Calculated properties

1. SrNiIrAs2 [I-4m2, tetragonal]: r2SCAN meta-GGA shear modulus 31.0 GPa, elastic modulus 82.9 GPa, negative ratio of transverse to axial strain 0.34, calculated density 8.36 g cm⁻³, bulk modulus (K) 82.3 GPa, Ranganathan–Ostoja-Starzewski anisotropy index 0.66
2. MgAg2Zn10 [Fmmm, orthorhombic]: r2SCAN meta-GGA shear modulus 24.3 GPa, elastic modulus 66.5 GPa, negative ratio of transverse to axial strain 0.37, calculated density 7.23 g cm⁻³, bulk modulus (K) 84.9 GPa, Ranganathan–Ostoja-Starzewski anisotropy index 2.7
3. Ca2Ni [Pnma, orthorhombic]: r2SCAN+rVV10 shear modulus 14.2 GPa, elastic modulus 36.1 GPa, negative ratio of transverse to axial strain 0.27, calculated density 2.69 g cm⁻³, bulk modulus (K) 25.7 GPa, Ranganathan–Ostoja-Starzewski anisotropy index 1.0
4. Sc2TiZnN [P4/mmm]: r2SCAN meta-GGA shear modulus 101 GPa, elastic modulus 241 GPa, negative ratio of transverse to axial strain 0.19, calculated density 4.60 g cm⁻³, bulk modulus (K) 130 GPa, Ranganathan–Ostoja-Starzewski anisotropy index 0.04
5. YCrW2O8 [P2/c, monoclinic]: r2SCAN+U shear modulus 67.8 GPa, elastic modulus 181 GPa, negative ratio of transverse to axial strain 0.33, calculated density 7.50 g cm⁻³, bulk modulus (K) 174 GPa, Ranganathan–Ostoja-Starzewski anisotropy index 0.99
6. CuAsO4 [C2/m]: r2SCAN+rVV10 shear modulus 39.7 GPa, elastic modulus 95.1 GPa, negative ratio of transverse to axial strain 0.20, calculated density 4.81 g cm⁻³, bulk modulus (K) 23.6 GPa, Ranganathan–Ostoja-Starzewski anisotropy index 24
7. Co4Ga3Sn [R-3m, rhombohedral]: r2SCAN meta-GGA shear modulus 73.9 GPa, elastic modulus 193 GPa, negative ratio of transverse to axial strain 0.31, calculated density 9.29 g cm⁻³, bulk modulus (K) 164 GPa, Ranganathan–Ostoja-Starzewski anisotropy index 0.30
8. LaY6Sc [P4/mmm, tetragonal]: r2SCAN meta-GGA shear modulus 22.9 GPa, elastic modulus 56.9 GPa, negative ratio of transverse to axial strain 0.24, calculated density 4.50 g cm⁻³, bulk modulus (K) 36.8 GPa, Ranganathan–Ostoja-Starzewski anisotropy index 1.7
9. SrPt2Zn9 [I41/amd, tetragonal]: r2SCAN meta-GGA shear modulus 27.6 GPa, elastic modulus 75.8 GPa, negative ratio of transverse to axial strain 0.37, calculated density 9.08 g cm⁻³, bulk modulus (K) 97.2 GPa, Ranganathan–Ostoja-Starzewski anisotropy index 1.1
10. Co2SnP [Pmmn, orthorhombic]: r2SCAN meta-GGA shear modulus 83.9 GPa, elastic modulus 215 GPa, negative ratio of transverse to axial strain 0.28, calculated density 8.06 g cm⁻³, bulk modulus (K) 163 GPa, Ranganathan–Ostoja-Starzewski anisotropy index 0.18
11. Nb2VGe6 [C222, orthorhombic]: r2SCAN meta-GGA shear modulus 114 GPa, elastic modulus 270 GPa, negative ratio of transverse to axial strain 0.19, calculated density 7.92 g cm⁻³, bulk modulus (K) 143 GPa, Ranganathan–Ostoja-Starzewski anisotropy index 0.05
12. UPSe [P4/nmm, tetragonal]: r2SCAN meta-GGA shear modulus 47.3 GPa, elastic modulus 120 GPa, negative ratio of transverse to axial strain 0.27, calculated density 8.85 g cm⁻³, bulk modulus (K) 85.2 GPa, Ranganathan–Ostoja-Starzewski anisotropy index 0.30
13. Y3Ir3Zn [Cmcm, orthorhombic]: r2SCAN meta-GGA shear modulus 36.5 GPa, elastic modulus 99.8 GPa, negative ratio of transverse to axial strain 0.37, calculated density 10.5 g cm⁻³, bulk modulus (K) 124 GPa, Ranganathan–Ostoja-Starzewski anisotropy index 0.38
14. TaMo3 [Imma, orthorhombic]: r2SCAN meta-GGA shear modulus 119 GPa, elastic modulus 310 GPa, negative ratio of transverse to axial strain 0.30, calculated density 12.1 g cm⁻³, bulk modulus (K) 257 GPa, Ranganathan–Ostoja-Starzewski anisotropy index 0.26
15. Ti10CuSb5 [I422]: r2SCAN meta-GGA shear modulus 69.2 GPa, elastic modulus 176 GPa, negative ratio of transverse to axial strain 0.27, calculated density 6.68 g cm⁻³, bulk modulus (K) 127 GPa, Ranganathan–Ostoja-Starzewski anisotropy index 0.16
16. Sr2YAgS4 [P2/m]: r2SCAN meta-GGA shear modulus 29.4 GPa, elastic modulus 76.0 GPa, negative ratio of transverse to axial strain 0.29, calculated density 4.26 g cm⁻³, bulk modulus (K) 61.6 GPa, Ranganathan–Ostoja-Starzewski anisotropy index 0.25
17. columbite nickel niobate: r2SCAN+U shear modulus 76.3 GPa, elastic modulus 199 GPa, negative ratio of transverse to axial strain 0.30, calculated density 5.61 g cm⁻³, bulk modulus (K) 166 GPa, Ranganathan–Ostoja-Starzewski anisotropy index 0.18
18. Ba3CaGe2 [Ibam, orthorhombic]: r2SCAN meta-GGA shear modulus 12.9 GPa, elastic modulus 32.2 GPa, negative ratio of transverse to axial strain 0.25, calculated density 4.36 g cm⁻³, bulk modulus (K) 20.3 GPa, Ranganathan–Ostoja-Starzewski anisotropy index 0.79
19. Mg2ZrIr3 [Cmmm, orthorhombic]: r2SCAN meta-GGA shear modulus 88.6 GPa, elastic modulus 227 GPa, negative ratio of transverse to axial strain 0.28, calculated density 12.6 g cm⁻³, bulk modulus (K) 176 GPa, Ranganathan–Ostoja-Starzewski anisotropy index 0.14
20. MnPt2Cu6 [C2/m, monoclinic]: r2SCAN meta-GGA shear modulus 60.2 GPa, elastic modulus 162 GPa, negative ratio of transverse to axial strain 0.35, calculated density 12 g cm⁻³, bulk modulus (K) 175 GPa, Ranganathan–Ostoja-Starzewski anisotropy index 1.4
21. Ca3Al2Si3 [Cmcm, orthorhombic]: r2SCAN meta-GGA shear modulus 34.4 GPa, elastic modulus 84.1 GPa, negative ratio of transverse to axial strain 0.22, calculated density 2.36 g cm⁻³, bulk modulus (K) 49.5 GPa, Ranganathan–Ostoja-Starzewski anisotropy index 0.35
22. Cu2O(SeO3)2 [Pba2]: r2SCAN+rVV10 shear modulus 29.2 GPa, elastic modulus 72.4 GPa, negative ratio of transverse to axial strain 0.24, calculated density 4.93 g cm⁻³, bulk modulus (K) 36.4 GPa, Ranganathan–Ostoja-Starzewski anisotropy index 3.9
23. CuCoAs2O7 [P1, triclinic]: r2SCAN+U shear modulus 46.1 GPa, elastic modulus 121 GPa, negative ratio of transverse to axial strain 0.31, calculated density 4.84 g cm⁻³, bulk modulus (K) 105 GPa, Ranganathan–Ostoja-Starzewski anisotropy index 0.41
24. HfZrPd [I4mm, tetragonal]: r2SCAN meta-GGA shear modulus 52.9 GPa, elastic modulus 140 GPa, negative ratio of transverse to axial strain 0.33, calculated density 10.6 g cm⁻³, bulk modulus (K) 134 GPa, Ranganathan–Ostoja-Starzewski anisotropy index 0.75
25. MoPt2Au [P4/mmm]: r2SCAN meta-GGA shear modulus 71.1 GPa, elastic modulus 193 GPa, negative ratio of transverse to axial strain 0.36, calculated density 17.9 g cm⁻³, bulk modulus (K) 227 GPa, Ranganathan–Ostoja-Starzewski anisotropy index 0.34
26. ScAgGa2 [P4/mmm]: r2SCAN meta-GGA shear modulus 47.6 GPa, elastic modulus 122 GPa, negative ratio of transverse to axial strain 0.28, calculated density 6.93 g cm⁻³, bulk modulus (K) 90.4 GPa, Ranganathan–Ostoja-Starzewski anisotropy index 0.16
27. Ta5Ga2C3 [R-3m, rhombohedral]: r2SCAN meta-GGA shear modulus 142 GPa, elastic modulus 354 GPa, negative ratio of transverse to axial strain 0.24, calculated density 13.3 g cm⁻³, bulk modulus (K) 230 GPa, Ranganathan–Ostoja-Starzewski anisotropy index 0.15
28. HoCoGa5 [P4/mmm, tetragonal]: r2SCAN meta-GGA shear modulus 62.2 GPa, elastic modulus 154 GPa, negative ratio of transverse to axial strain 0.24, calculated density 8.11 g cm⁻³, bulk modulus (K) 98.5 GPa, Ranganathan–Ostoja-Starzewski anisotropy index 0.08
29. Ba2AuAs [R3m, rhombohedral]: r2SCAN+rVV10 shear modulus 13.5 GPa, elastic modulus 34.8 GPa, negative ratio of transverse to axial strain 0.29, calculated density 6.10 g cm⁻³, bulk modulus (K) 27.8 GPa, Ranganathan–Ostoja-Starzewski anisotropy index 0.33
30. NdBC [P212121, orthorhombic]: r2SCAN meta-GGA shear modulus 63.0 GPa, elastic modulus 160 GPa, negative ratio of transverse to axial strain 0.27, calculated density 6.29 g cm⁻³, bulk modulus (K) 114 GPa, Ranganathan–Ostoja-Starzewski anisotropy index 0.76
31. BaLaSn [I4/mmm, tetragonal]: r2SCAN meta-GGA shear modulus 18.8 GPa, elastic modulus 46.7 GPa, negative ratio of transverse to axial strain 0.24, calculated density 5.41 g cm⁻³, bulk modulus (K) 30.3 GPa, Ranganathan–Ostoja-Starzewski anisotropy index 0.19
32. Ca3ZnGa2 [Cmmm, orthorhombic]: r2SCAN meta-GGA shear modulus 26.4 GPa, elastic modulus 65.0 GPa, negative ratio of transverse to axial strain 0.23, calculated density 3.70 g cm⁻³, bulk modulus (K) 40.5 GPa, Ranganathan–Ostoja-Starzewski anisotropy index 2.0